First-principles data

r2SCAN-D4//ωB97X-D3(BJ) predicts that cleavage of the SeI–I bond in gas-phase SeI2 (remark: not checked against measurements) has a bond dissociation energy D_0 of 1.51 eV.

B2GP-PLYP-D3(BJ)//ωB97X-D3(BJ) predicts that the gas-phase dissociation SnF4(NMe3) → SnF4 + NMe3 (remark: not checked against measurements) has a bond dissociation energy D_0 of 1.54 eV.

PBE0-D3(BJ)//ωB97X-D3(BJ) predicts that the reaction Ag(CO)(g) → Ag(g) + CO(g) (remark: not checked against measurements) has a bond dissociation energy D_0 of 0.11 eV.

r2SCAN-D4//ωB97X-D3(BJ) predicts that the gas-phase dissociation RhCp(CO)(PMe3) → Rh(CO)(PMe3) + Cp (remark: not checked against measurements) has a bond dissociation energy D_0 of 3.83 eV.

CCSD(T)//ωB97X-D3(BJ) predicts that cleavage of the AlFBr–Br bond in gas-phase AlFBr2 (remark: not checked against measurements) has a bond dissociation energy D_0 of 4.24 eV.

ωB97M-V//ωB97X-D3(BJ) gives the gas-phase dissociation SiFClBr → SiFBr + Cl (remark: not checked against measurements) a bond dissociation energy D_0 of 2.64 eV.

B2GP-PLYP-D3(BJ)//ωB97X-D3(BJ) gives the dissociation of gaseous B(GeH3)Cl2 into BCl2 and GeH3 (remark: not checked against measurements) a bond dissociation energy D_0 of 3.47 eV.

B2GP-PLYP-D3(BJ)//ωB97X-D3(BJ) predicts that the gas-phase dissociation Si(iBu)Cl2 → SiCl2 + iBu (remark: not checked against measurements) has a bond dissociation energy D_0 of 1.98 eV.

r2SCAN-D4//ωB97X-D3(BJ) gives the gas-phase dissociation IrCp(SMe2) → Ir(SMe2) + Cp (remark: not checked against measurements; a ground state's spin is unsure) a bond dissociation energy D_0 of 3.47 eV.

CCSD(T)//ωB97X-D3(BJ) predicts that the gas-phase dissociation MoOCl(OEt) → MoOCl + OEt (remark: not checked against measurements; some of this molecule's thresholds have a large triples correction; a structure keeps a stray imaginary mode) has a bond dissociation energy D_0 of 4.18 eV.

PBE0-D3(BJ)//ωB97X-D3(BJ) gives the gas-phase dissociation VO(OMe) → VO + OCH3 (remark: not checked against measurements) a bond dissociation energy D_0 of 3.72 eV.

ωB97M-V//ωB97X-D3(BJ) gives the gas-phase dissociation WF2Cl3 → WF2Cl2 + Cl (remark: not checked against measurements) a bond dissociation energy D_0 of 3.28 eV.

B2GP-PLYP-D3(BJ)//ωB97X-D3(BJ) gives the dissociation of gaseous Ru(C6H6)2 into Ru(C6H6) and C6H6 (remark: not checked against measurements) a bond dissociation energy D_0 of 2.40 eV.

PBE0-D3(BJ)//ωB97X-D3(BJ) gives cleavage of the PH2–H bond in gas-phase PH3 (remark: not checked against measurements) a bond dissociation energy D_0 of 3.36 eV.

PBE0-D3(BJ)//ωB97X-D3(BJ) predicts that the reaction In(OH)(g) → In(g) + OH(g) (remark: not checked against measurements) has a bond dissociation energy D_0 of 3.88 eV.

PBE0-D3(BJ)//ωB97X-D3(BJ) gives the gas-phase dissociation SH(NMe2) → SH + NMe2 (remark: not checked against measurements) a bond dissociation energy D_0 of 2.44 eV.

B2GP-PLYP-D3(BJ)//ωB97X-D3(BJ) gives the gas-phase dissociation MoCl(OEt) → MoCl + OEt (remark: not checked against measurements; a structure keeps a stray imaginary mode) a bond dissociation energy D_0 of 3.69 eV.

B2GP-PLYP-D3(BJ)//ωB97X-D3(BJ) gives cleavage of the MoH–O bond in gas-phase Mo(O)H (remark: not checked against measurements) a bond dissociation energy D_0 of 6.07 eV.

B2GP-PLYP-D3(BJ)//ωB97X-D3(BJ) predicts that cleavage of the C2H3–H bond in gas-phase C2H4 (parent molecule: ethylene) (remark: not checked against measurements) has a bond dissociation energy D_0 of 4.64 eV.

r2SCAN-D4//ωB97X-D3(BJ) gives the gas-phase dissociation Si(NH2)(OMe)3 → Si(OMe)3 + NH2 (remark: not checked against measurements) a bond dissociation energy D_0 of 4.61 eV.

CCSD(T)//ωB97X-D3(BJ) predicts that cleavage of the SiHI–Br bond in gas-phase SiHBrI (remark: not checked against measurements) has a bond dissociation energy D_0 of 2.56 eV.

CCSD(T)//ωB97X-D3(BJ) gives cleavage of the HCOF–H bond in gas-phase CH2FO (parent molecule: fluoromethoxy radical) (remark: not checked against measurements) a bond dissociation energy D_0 of 0.36 eV.

CCSD(T)//ωB97X-D3(BJ) predicts that the gas-phase dissociation GeCl(OMe) → Ge(OMe) + Cl (remark: not checked against measurements) has a bond dissociation energy D_0 of 4.27 eV.

CCSD(T)//ωB97X-D3(BJ) predicts that the gas-phase dissociation ReO3Me → ReO2Me + O (remark: not checked against measurements) has a bond dissociation energy D_0 of 6.55 eV.

r2SCAN-D4//ωB97X-D3(BJ) gives cleavage of the NbF2–Cl bond in gas-phase NbF2Cl (remark: not checked against measurements) a bond dissociation energy D_0 of 4.44 eV.

B2GP-PLYP-D3(BJ)//ωB97X-D3(BJ) predicts that cleavage of the CHF–Cl bond in gas-phase CHFCl (remark: not checked against measurements) has a bond dissociation energy D_0 of 3.49 eV.

B2GP-PLYP-D3(BJ)//ωB97X-D3(BJ) gives the gas-phase dissociation ReO(OMe) → Re(OMe) + O (remark: not checked against measurements) a bond dissociation energy D_0 of 7.25 eV.

PBE0-D3(BJ)//ωB97X-D3(BJ) predicts that the gas-phase dissociation Se(SiMe3)Cl → SeCl + SiMe3 (remark: not checked against measurements) has a bond dissociation energy D_0 of 3.30 eV.

ωB97M-V//ωB97X-D3(BJ) gives the dissociation of gaseous Zr(OH)4 into Zr(OH)3 and OH (remark: not checked against measurements) a bond dissociation energy D_0 of 5.39 eV.

ωB97M-V//ωB97X-D3(BJ) gives cleavage of the IrCl3–Br bond in gas-phase IrCl3Br (remark: not checked against measurements; a ground state's spin is unsure) a bond dissociation energy D_0 of 1.52 eV.

r2SCAN-D4//ωB97X-D3(BJ) gives cleavage of the TaO–Br bond in gas-phase TaOBr (remark: not checked against measurements; a ground state's spin is unsure) a bond dissociation energy D_0 of 4.03 eV.

r2SCAN-D4//ωB97X-D3(BJ) gives the gas-phase dissociation TeMe(NHMe) → Te(NHMe) + CH3 (remark: not checked against measurements) a bond dissociation energy D_0 of 1.89 eV.